DFT results

When a Ga atom (bonded to 4 O; 2.58 Å from the defect) at an O vacancy holding two H (charge +2; as one H on metal and a hydroxyl; the missing O was bonded to 2 In, 1 Ga and 1 Zn; nearest metals In at 2.0 Å, Zn at 2.1 Å, Ga at 2.3 Å, In at 2.8 Å and Zn at 3.2 Å) in amorphous form of InGaZnO4 is calculated with DFT (r2SCAN) (remark: not checked against measurements; a learned potential made the glass; without the cell's charged background, about 0.2 eV higher per unit of positive charge; with the core hole its sign may differ), the Ga 1s binding energy shift in the initial-state approximation, relative to the Ga mean in the pristine film is 0.31 eV and the Ga 1s binding energy shift without final-state effects, relative to the same atom in the absence of the defect is 0.22 eV.